* a-InGaZnO4 (cooling rate 270 K/ps), O atom (bonded to 2 In, 1 Ga and 1 Zn; 3.24 Å from the defect) at an O vacancy (charge 0; the missing O was bonded to 2 In and 2 Zn; nearest metals Zn at 1.5 Å, Zn at 1.9 Å, In at 1.9 Å, In at 2.4 Å and Ga at 3.5 Å): DFT (r2SCAN) (remark: not checked against measurements; a learned potential made the glass; with the core hole its sign may differ) O 1s XPS binding energy shift (initial-state approximation) referenced to the mean of all O sites in the defect-free film -0.08 eV, O 1s BE shift (initial state only, same atom, defective minus pristine) 0.03 eV